DFT results

At the DFT-PBEsol level, IrAgTe4 (P21/c) shows a density of states within about 0.4 eV of the Fermi level of 0.312 states/eV per atom. According to DFT-PBEsol, As₃SeZr₂ (P4mm) has a density of states within about 0.4 eV of the Fermi level of 0.246 states/eV per atom. At the DFT-PBE level, a neutral boron vacancy (V(B)) in AlB2-type yttrium diboride (P6/mmm) (simulation box of 24 atoms) shows a density of states within about 0.4 eV of the Fermi level of 0.329 states/eV per atom. According to DFT (LDA), O₆Pb₂TaZr (P4/mmm) has a density of states within about 0.4 eV of the Fermi level of 0.366 states/eV per atom. According to DFT-PBEsol, a hafnium-on-titanium substitution (Hf(Ti)) in titanium monosilicide (Cmmm) (dopant: Hf, 6.25%) has a density of states within about 0.4 eV of the Fermi level of 0.590 states/eV per atom. According to RPBE, a neutral nitrogen vacancy (V(N)) in CHfNW (P3m1) (simulation box of 36 atoms) has a density of states within about 0.4 eV of the Fermi level of 0.399 states/eV per atom. At the WC level, CuAu-type BiLi shows a density of states within about 0.4 eV of the Fermi level of 0.317 states/eV per atom. According to PBE+D3(BJ), a chlorine-on-sulfur substitution (Cl(S)) (next to 3 Nb) in NbS₄W (P-6m2) (1 of 16 replaced) has a density of states within about 0.4 eV of the Fermi level of 0.278 states/eV per atom. According to LAK, PbSiGe2 (P3m1) has a density of states within about 0.4 eV of the Fermi level of 0.093 states/eV per atom. According to DFT (r2SCAN), a neutral nitrogen vacancy (V(N)) in MoNTi (P3m1) (simulation box of 27 atoms) has a density of states within about 0.4 eV of the Fermi level of 0.519 states/eV per atom. According to DFT-PBEsol, neutral interstitial niobium (Nbᵢ) in Ge₄MoNb (Pmc2₁) (simulation box of 24 atoms) has a density of states within about 0.4 eV of the Fermi level of 0.282 states/eV per atom. At the DFT-PBEsol level, ordered Sn₀.₂₅Ge₁.₇₅C (P3m1) (remark: doubtful) shows a density of states within about 0.4 eV of the Fermi level of 0.164 states/eV per atom. At the DFT-PBEsol level, a neutral titanium vacancy (V(Ti)) in Heusler AlRu₂Ti (simulation box of 32 atoms) (remark: doubtful) shows a density of states within about 0.4 eV of the Fermi level of 0.773 states/eV per atom. According to DFT-PBEsol, a neutral nitrogen vacancy (V(N)) (site 2 of 3) in ordered Zr₀.₂Ti₀.₈N (R-3m) (simulation box of 40 atoms) has a density of states within about 0.4 eV of the Fermi level of 0.400 states/eV per atom. At the DFT-PBE level, Au₇Cs₄Sn₂ (R-3m) shows a density of states within about 0.4 eV of the Fermi level of 0.239 states/eV per atom. At the DFT-PBEsol level, a neutral molybdenum-on-zirconium antisite defect (Mo(Zr)) in MoN₂Zr (P-6m2) (simulation box of 32 atoms) shows a density of states within about 0.4 eV of the Fermi level of 0.448 states/eV per atom. At the DFT (r2SCAN) level, a neutral iridium vacancy (V(Ir)) in Co₂Ga₃Ir (P4/mmm) (simulation box of 24 atoms) shows a density of states within about 0.4 eV of the Fermi level of 0.380 states/eV per atom, a spin polarisation near the Fermi level of 14.75 %, a net spin moment of the cell of 4.275 μB and a largest spin moment on one atom of 0.770 μB. At the optB88-vdW level, Mg substituting for Mn in Heusler Ni2MnSn (Fm-3m) (25% Mg) shows a density of states within about 0.4 eV of the Fermi level of 0.588 states/eV per atom, a spin polarisation near the Fermi level of -17.19 %, a net spin moment of the cell of 11.25 μB and a largest spin moment on one atom of 3.338 μB. At the r²SCAN+rVV10 level, a neutral magnesium vacancy (V(Mg)) (next to 2 Au and 10 Mg) in AuMg₅ (R32) (simulation box of 24 atoms) shows a density of states within about 0.4 eV of the Fermi level of 0.341 states/eV per atom. At the DFT-PBE level, a neutral Ge vacancy in TaGe2 (P3212) (27-atom cell) shows a density of states within about 0.4 eV of the Fermi level of 0.324 states/eV per atom. At the DFT-PBEsol level, CTaV (P-3m1) shows a density of states within about 0.4 eV of the Fermi level of 0.474 states/eV per atom. According to PW91, O substituting for F in Rb2KVF6 (Fm-3m) (16.7% O) has a density of states within about 0.4 eV of the Fermi level of 0.040 states/eV per atom, a spin polarisation near the Fermi level of 99.94 %, a net spin moment of the cell of 1 μB and a largest spin moment on one atom of 1.007 μB. According to DFT (r2SCAN), a neutral carbon vacancy (V(C)) (next to 1 Hf, 2 Mo and 3 Ti) in C₄HfMoTi₂ (P2/m) (simulation box of 32 atoms) has a density of states within about 0.4 eV of the Fermi level of 0.293 states/eV per atom. At the DFT (LDA) level, C₂VW (Pmm2) shows a density of states within about 0.4 eV of the Fermi level of 0.635 states/eV per atom.